{"compound": "Pnma La2TiO5(001) on Pnma Sb2S3(100)", "method": "r2SCAN+rVV10 with HSE06 band edges", "VBO (La₂TiO₅ − Sb₂S₃) [eV]": -1.95, "CBO (La₂TiO₅ − Sb₂S₃) [eV]": 1.36}
{"compound": "orthorhombic Ba₂PdF₆ (100) covered by cubic GeTe (100)", "method": "r2SCAN+rVV10 with HSE06 band edges", "VBO (GeTe − Ba₂PdF₆) [eV]": 3.28, "CBO (GeTe − Ba₂PdF₆) [eV]": -0.467}
{"compound": "monoclinic Al₂O₃ (100) covered by cubic GaP (110)", "method": "r2SCAN+rVV10 with HSE06 band edges", "VBO (GaP − Al₂O₃) [eV]": 1.77, "CBO (GaP − Al₂O₃) [eV]": -2.65}
{"compound": "cubic GaP (110) covered by hexagonal Li₃As (0001)", "method": "r2SCAN+rVV10 with HSE06 band edges", "VBO (Li₃As − GaP) [eV]": 0.549, "CBO (Li₃As − GaP) [eV]": -0.582}
{"compound": "orthorhombic InOF (011) covered by cubic K₂O (110)", "method": "r2SCAN+rVV10 with HSE06 band edges", "VBO (K₂O − InOF) [eV]": 2.67, "CBO (K₂O − InOF) [eV]": 2.74}
{"compound": "F-43m CdSe(110) on Pm-3m BaSnO3(110), fit 4", "method": "r2SCAN+rVV10 with HSE06 band edges", "VBO (CdSe − BaSnO₃) [eV]": 1.27, "CBO (CdSe − BaSnO₃) [eV]": 0.0806}
{"compound": "tetragonal Ca₄As₂O (001) covered by cubic CaS (100)", "method": "r2SCAN+rVV10 with HSE06 band edges", "VBO (CaS − Ca₄As₂O) [eV]": -1.74, "CBO (CaS − Ca₄As₂O) [eV]": -0.203}
{"compound": "HfO₂ (010) [Pbca] covered by cubic Rb₂TeCl₆ (100)", "method": "r2SCAN+rVV10 with HSE06 band edges", "VBO (Rb₂TeCl₆ − HfO₂) [eV]": 0.387, "CBO (Rb₂TeCl₆ − HfO₂) [eV]": -2.55}
{"compound": "cubic Li₂Te (110) covered by spinel Mg₂GeO₄ (110)", "method": "r2SCAN+rVV10 with HSE06 band edges", "VBO (Mg₂GeO₄ − Li₂Te) [eV]": -3.54, "CBO (Mg₂GeO₄ − Li₂Te) [eV]": -1.21}
{"compound": "cubic SrO (100) covered by orthorhombic InSbS₃ (001), fit 2", "method": "r2SCAN+rVV10 with HSE06 band edges", "VBO (InSbS₃ − SrO) [eV]": -0.956, "CBO (InSbS₃ − SrO) [eV]": -3.58}
{"compound": "cubic Cu₃NbS₄ (110) covered by orthorhombic YF₃ (010)", "method": "r2SCAN+rVV10 with HSE06 band edges", "VBO (YF₃ − Cu₃NbS₄) [eV]": -5.42, "CBO (YF₃ − Cu₃NbS₄) [eV]": 2.31}
{"compound": "monoclinic Ga₂O₃ (100) covered by tetragonal CdSnP₂ (100)", "method": "r2SCAN+rVV10 with HSE06 band edges", "VBO (CdSnP₂ − Ga₂O₃) [eV]": 3.09, "CBO (CdSnP₂ − Ga₂O₃) [eV]": 0.120}
{"compound": "cubic Ar (110) covered by cubic RuSi (110)", "method": "r2SCAN+rVV10 with HSE06 band edges", "VBO (RuSi − Ar) [eV]": 5.52, "CBO (RuSi − Ar) [eV]": -4.20}
{"compound": "cubic Si (100) covered by rhombohedral RbHoS₂ (112̄0), fit 3", "method": "r2SCAN+rVV10 with HSE06 band edges", "remark": "4f levels left out", "VBO (RbHoS₂ − Si) [eV]": -2.34, "CBO (RbHoS₂ − Si) [eV]": -0.302}
{"compound": "Pnma SrGd2O4(001) on Cmcm Sr2Ta2O7(010)", "method": "r2SCAN+rVV10 with HSE06 band edges", "remark": "4f levels left out", "VBO (SrGd₂O₄ − Sr₂Ta₂O₇) [eV]": 1.61, "CBO (SrGd₂O₄ − Sr₂Ta₂O₇) [eV]": 2.34}
{"compound": "monoclinic Te₂O₅ (001) covered by monoclinic HfO₂ (101̄)", "method": "r2SCAN+rVV10 with HSE06 band edges", "VBO (HfO₂ − Te₂O₅) [eV]": 0.0326, "CBO (HfO₂ − Te₂O₅) [eV]": 2.36}
{"compound": "tetragonal BaTiO₃ (100) covered by cubic Ge (100)", "observed": "the interface of Ge with BaTiO3: conduction band offset 0.1 eV (in size, approximate; epitaxial a-axis film on Ge with half-monolayer Sr template)", "method": "r2SCAN+rVV10 with HSE06 band edges", "VBO (Ge − BaTiO₃) [eV]": 3.16, "CBO (Ge − BaTiO₃) [eV]": 0.544}
{"compound": "cubic InP (110) covered by hexagonal Al₅C₃N (0001)", "method": "r2SCAN+rVV10 with HSE06 band edges", "VBO (Al₅C₃N − InP) [eV]": 0.0139, "CBO (Al₅C₃N − InP) [eV]": 0.933}
{"compound": "cubic BeS (110) covered by rhombohedral InSe (0001), fit 2", "method": "r2SCAN+rVV10 with HSE06 band edges", "VBO (InSe − BeS) [eV]": 1.48, "CBO (InSe − BeS) [eV]": -1.47}
{"compound": "C2/c CaGa4O7(20-1) on P63/mmc MoSe2(0001)", "method": "r2SCAN+rVV10 with HSE06 band edges", "VBO (CaGa₄O₇ − MoSe₂) [eV]": -1.61, "CBO (CaGa₄O₇ − MoSe₂) [eV]": 1.47}
{"compound": "cubic CaS (100) covered by SiO₂ (110) [I4̄2d]", "method": "r2SCAN+rVV10 with HSE06 band edges", "VBO (SiO₂ − CaS) [eV]": -3.10, "CBO (SiO₂ − CaS) [eV]": 1.33}
{"compound": "orthorhombic AlInN₂ (100) [wurtzite (11-20)] covered by tetragonal Ba₂OTe (001)", "method": "r2SCAN+rVV10 with HSE06 band edges", "VBO (Ba₂OTe − AlInN₂) [eV]": 0.260, "CBO (Ba₂OTe − AlInN₂) [eV]": 0.161}
{"compound": "P4/nmm NdOBr(001) on Fm-3m MgO(100)", "method": "r2SCAN+rVV10 with HSE06 band edges", "remark": "4f levels left out", "VBO (NdOBr − MgO) [eV]": -1.73, "CBO (NdOBr − MgO) [eV]": -2.93}
{"compound": "orthorhombic Al₂TiO₅ (010) covered by rhombohedral FeBO₃ (101̄4)", "method": "r2SCAN+rVV10 with HSE06 band edges", "VBO (FeBO₃ − Al₂TiO₅) [eV]": 0.115, "CBO (FeBO₃ − Al₂TiO₅) [eV]": -0.874}